Computed values

gas-phase reaction GeMe3 → GeMe2 + Me
functional: PBE0-D3(BJ)
Ge-C distance to the leaving ligand in the reactant: 1.962 Å
total Wiberg-Mayer bond order to the leaving ligand: 0.94
relaxed force constant of the bond that breaks: 238 N/m
Bader charge on the leaving ligand in the reactant: -0.37 e
electronic dissociation energy to unrelaxed fragments: 277 kJ/mol

gas-phase reaction GeMe4 → GeMe3 + Me
functional: PBE0-D3(BJ)
Ge-C distance to the leaving ligand in the reactant: 1.952 Å
total Wiberg-Mayer bond order to the leaving ligand: 0.91
relaxed force constant of the bond that breaks: 257 N/m
Bader charge on the leaving ligand in the reactant: -0.40 e
electronic dissociation energy to unrelaxed fragments: 378 kJ/mol